Simulation summary

a-InGaZnO4, Ga atom (bonded to 4 O; 2.67 Å from the defect) at interstitial H (charge -1; as a hydroxyl; nearest metals Zn at 2.3 Å, Ga at 2.4 Å, Zn at 2.6 Å, Ga at 2.7 Å and Zn at 2.7 Å) by LAK on r2SCAN geometries (remark: such values missed their lab check; a learned potential made the glass; the structure isn't a minimum in HSE06; it may ionize in a larger cell; metals trap two of the electrons, and in HSE06 such forms are almost never as stable as charge +1; includes a lasting rearrangement of the glass) -> ⁷¹Ga QCC (C_Q) 11.1 MHz